When an O atom (bonded to 2 In, 1 Ga and 1 Zn; 3.47 Å from the defect) at interstitial H (charge +1; as a hydroxyl; nearest metals Ga at 2.3 Å, In at 2.6 Å, In at 2.7 Å, In at 2.9 Å and In at 2.9 Å) in amorphous In-Ga-Zn-O (In:Ga:Zn = 2:3:1) is calculated with HSE06 on r²SCAN geometries (remark: such values missed their lab check; a learned potential made the glass), the ¹⁷O quadrupolar coupling constant C_Q is -2.61 MHz.

We ran r²SCAN+rVV10 on yttrium-doped ZrO2, antipolar orthorhombic phase (Pbca), 12.5% of cation sites doped, 3.12% of oxygen sites vacant as compensation (in-plane lattice fixed to the polar phase's (111) plane at +2% biaxial strain, most stable orientation of this phase, one Zr28Y4O62 special quasirandom structure) and found that its mean net Bader charge of Y is 2.25 e, its mean net Bader charge of Zr is 2.68 e and its mean net Bader charge of O is -1.36 e.

When the reaction Ni(Me-amd)2* → Ni(CH3NC(CH3)NCH2)(Me-amd)* + H* on Al/Ni-terminated NiAl(110) precovered with 12.2 Al per nm² (1.64 nm² cell, Me-amd: N,N'-dimethylacetamidinate) is calculated with harmonic transition-state theory on optB88-vdW//rev-vdW-DF2 (remark: the same calculation in rev-vdW-DF2 missed its lab check on clean surfaces' barriers; the surface itself rearranges; may be too fast, as any rise to the separated fragments isn't counted), the log10 of the reaction probability per incident gas molecule at 300 °C is 0.0.

We ran RPBE//rev-vdW-DF2 on the reaction Rh(EtCp)(chd)* → Rh(cyclo[CH2CHCHCHCHCH])(EtCp)* + H* on Rh(111) precovered with 1.3 (EtCp) per nm² (1.57 nm² cell, chd: 1,3-cyclohexadiene) (remark: the reactant is unbound in this method, so this means little) and found that its forward activation barrier from the adsorbed reactant is 0.67 eV.

We ran rev-vdW-DF2 on Si(OEt)4 adsorbed on W(110), with half a layer of O in threefold hollows (2×1) (molecular adsorbate, areal density 0.88 nm⁻²) (remark: not checked against measurements) and found that its adsorption energy, negative when adsorption is favourable is -1.26 eV.

We ran TASK on germanium on the gallium site near the interface of a-HfO2 on a-InGa3Zn2O8 (distance to interface 2 = 0.6 Å, in a-InGa3Zn2O8, O coordination number 4) (remark: one site in one model; shallow levels aren't counted; includes a wider rearrangement of the stack) and found that its stable charge state across the a-InGa3Zn2O8 band gap is 1 e.

We ran harmonic transition-state theory on r²SCAN+rVV10//rev-vdW-DF2 on the reaction Al(hfac)Cl* → AlCl* + hfac* on Al/Cu-terminated η2-CuAl(001) (axes b < c < a) (hfac: hexafluoroacetylacetonate) (remark: the same calculation in rev-vdW-DF2 missed its lab check on barriers; the saddle has no imaginary mode on a rigid slab; the barrier may be too low, as DFT didn't follow the whole path) and found that its log10 of the forward rate constant in s⁻¹ at 200 °C is -8.0, its log10 of the forward rate constant in s⁻¹ at 300 °C is -4.2, its log10 of the forward rate constant in s⁻¹ at 400 °C is -1.6 and its log10 of the reverse rate constant in s⁻¹ at 300 °C, per site at unit coverages is 7.2.

We ran harmonic transition-state theory on RPBE//rev-vdW-DF2 on the reaction TiO(CH3CH(CH3)O)2* → TiO(CH3CH(CH3)O)* + CH3CH(CH3)O* on N/Ti-terminated TiN(100) and found that its log10 of the forward rate constant in s⁻¹ at 200 °C is -9.1, its log10 of the forward rate constant in s⁻¹ at 300 °C is -5.3, its log10 of the forward rate constant in s⁻¹ at 400 °C is -2.7 and its log10 of the reverse rate constant in s⁻¹ at 300 °C, per site at unit coverages is 3.5.

We ran LDA on an antiparallel bilayer of MgBr2 on HfSe2 in AbC BaC stacking (sites lettered from the bottom, anions in capitals, strained to a common lattice) (remark: not checked against measurements) and found that its valence band maximum with respect to the top-surface vacuum level is -5.557 eV and its vacuum-aligned CBM (top-side vacuum reference) is -5.169 eV.

We ran PBEsol ΔSCF on r²SCAN+rVV10 geometries on a W atom (in ClW; bonded to Cl, and to 4 Ta of the surface) of reacted WCl5 (split into ClW (on Ta) and 4 × Cl (on Ta)) on adsorbate-free Ta (110) facet (adsorption density 0.81 nm⁻²) (remark: not checked against measurements; other products may be lower; less sure for a transition metal in a compound) and found that its work-function-corrected W 4f7/2 binding energy shift vs. W with 6 bonded F neighbours in WF6 vapour (Φ of the adsorbate-free surface added) is -9.73 eV.

When aluminum atoms randomly occupying zirconium lattice sites in hexagonal Al3 Zr4 (P6/mmm, No. 191) (concentration 11% on the zirconium sublattice, 6.2 per 100 sites overall, frozen ions, orientationally averaged) is calculated with LDA + Kubo-Greenwood on PBEsol geometries, the residual resistivity ρ0 is 104 μΩ cm and the ratio of residual resistivity ρ0 to defect content is 17 μΩ cm per % of sites.

We ran harmonic transition-state theory on RPBE//rev-vdW-DF2 on the reaction SiCl3CH3* → SiCl2CH3* + Cl* on Co(0001) (remark: further bonds break past the saddle) and found that its log10 of the reverse rate constant in s⁻¹ at 300 °C, per site at unit coverages is -3.4 and its log10 of the reaction probability per incident gas molecule at 300 °C is -16.0.

We ran r²SCAN+rVV10 on 4-atom Zn nucleus on a Mo(110) substrate (lowest-energy non-flat-lying structure) and found that its shortest Zn-Zn distance in the cluster is 2.51 angstrom, its d_min to surface Mo is 2.62 angstrom, its qB(cluster) is -0.37 e, its net spin magnetisation of the cluster by Hirshfeld partitioning is 0.0 μ_B and its E_adh (vs. isolated cluster at its as-adsorbed geometry, positive if bound) is 6.04 eV.

When an O dangling bond (backed by two Hf) near the interface of amorphous HfO2 on monolayer MoS2 (1.5 Å into the amorphous HfO2 from interface 2) is calculated with HISS (remark: one site in one model; a metastable level in HSE06; the same calculation in HSE06 missed its lab check), the (+1/0) charge transition level above the VBM of monolayer MoS2 is 0.62 eV and the (0/-1) charge transition level above the VBM of monolayer MoS2 is 0.64 eV.

When an Os-for-Ga substitution in As1 Ga1 (charge 0, spin 1/2, about C3v symmetry, nucleus: Ga with 4 As at 2.45 Å, 7.96 Å from the atom with the most spin, mean of 3 alike) is calculated with DD-PBE0 on HSE06 geometries (remark: sensitive to the k-mesh), the N↑ − N↓ in the atom's Voronoi cell is 0.006 electrons.

We ran r2SCAN on Zn2SnO4 (P4122) with 6.25% of the Zn sites occupied by Mo (1.5×10²¹ cm⁻³) (neutral dopant in a periodic supercell, site coordinated by 6 O, undoped r2SCAN lattice parameters, without SOC) (remark: not checked against measurements) and found that its mean energy of the minority-spin Mo d level in the conduction band above the valence band edge is 4.79 eV, its bottom of the Mo d level in the conduction band in the minority-spin channel, referenced to the valence band maximum is 4.23 eV, its highest energy of the minority-spin Mo d-like states in the conduction band above the top of the valence band is 5.25 eV, its filling fraction of the minority-spin Mo d level resonant with the conduction band is 0.0 % and its Mo-projected weight of the minority-spin Mo d level within the conduction band is 63 %.

When the ligand transfer F* + Ga(NMe2)3 → NMe2* + GaF(NMe2)2, which hands NMe2 to a top Si atom (originally bonded to 3 O and 1 F) on amorphous SiO2 (4.1 F nm⁻²) (1.45 nm² supercell) is calculated with rev-vdW-DF2//r²SCAN+rVV10 (remark: not checked against measurements; one patch of a glass that a learned potential made; the surface is metastable, as it has a lower form), the E_ads of the reactant prior to reaction (more negative = stronger binding) is -0.98 eV.

When SiH2I2* → SiH2I* + I* on Mo-precovered, Si-terminated tetragonal MoSi2(112) (19.4 Mo/nm²) (supercell area of 1.24 nm²) is calculated with r²SCAN+rVV10//rev-vdW-DF2 (remark: the same calculation in rev-vdW-DF2 missed its lab check on clean surfaces' barriers; the surface itself rearranges; the layer rearranges into a lower form than its reference; an adsorbed state may be short-lived; the path may rise further; only an estimate, as no saddle converged; a reactant or product has no intact minimum; further bonds break past the saddle), the transition-state energy relative to the separately adsorbed products is 4.28 eV.

We ran ωB97M-V//ωB97X-D3(BJ) on the gas-phase dissociation CrCp(CO)(NO)⁻ → CrCp(NO)⁻ + CO (remark: not checked against measurements; spin-contaminated) and found that its E_diss at 0 K is 0.82 eV.

When an Al-for-Ga substitution next to a Ca-for-Ga substitution in Ga1 N1 (charge +1, spin 1, about C1 symmetry, nucleus: Ga with 4 N at 1.93 to 1.96 Å, 1.96 Å from the atom with the most spin) is calculated with r²SCAN on HSE06 geometries (remark: the isotropic part lacks core polarization; in a test radical the isotropic part was over 25% off the all-electron value), the Fermi contact term for ⁶⁹Ga is -45.1 MHz and the axial hyperfine coupling constant b of ⁶⁹Ga (with A∥ = a + 2b) is 1.24 MHz.

When TiO2:Lu,F (rutile, 1 Lu_Ti + 1 F_O in 16 f.u.) (space group Cm, lowest-energy configuration sampled, fully relaxed at zero pressure, a ≤ b in the parent rutile frame) is calculated with PBEsol (remark: not checked against measurements; the rutile cell can't hold a distortion that may lower it; undoped rutile TiO2 comes out much too soft; includes local shifts around the defects), the mean Ti polar displacement along the a axis is 0.017 angstrom, the site-averaged Ti polar displacement δb is 0.017 angstrom and the average polar displacement of Ti along c is 0.007 angstrom.

When C on Si's site next to Ge on Si's site in beta-Si3N4 (P63/m) (net spin 0 μB at charge -2 and 1 μB at charge -3, in a metastable form at charge -2) is calculated with r2SCAN (remark: one charge is never the lowest (negative U)), the ΔQ (-2/-3) is 5.32 amu^½ Å and the max. atomic displacement, -2/-3 is 0.90 angstrom.

When Ti(N(CH3)2)2Cl2 adsorbed on Si-terminated C54-TiSi2(111) precovered with 8.8 Si per nm² (supercell area of 1.36 nm²) is calculated with rev-vdW-DF2 (remark: this method missed its lab check on clean surfaces; it binds differently on the clean surface), the E_ads − E_ads(clean surface), positive if weaker is 0.87 eV.

We ran LAK on r²SCAN geometries on an O atom (bonded to 3 In and 1 Ga; 2.89 Å from the defect) at interstitial H (charge -1; as H on metal; nearest metals In at 1.8 Å, Zn at 2.7 Å, In at 2.9 Å, In at 3.3 Å and Ga at 3.3 Å) in amorphous In-Ga-Zn oxide (In:Ga:Zn = 10:1:1) (remark: such values missed their lab check; a learned potential made the glass; the structure isn't a minimum in HSE06; usually not the lowest form at this charge) and found that its ¹⁷O quadrupolar coupling constant C_Q is -2.27 MHz.